Q: What does r2SCAN meta-GGA give for ordered Cs₀.₅Li₁.₅Te (P4/nmm)?
A: The ΔHf is -1.2 eV per atom.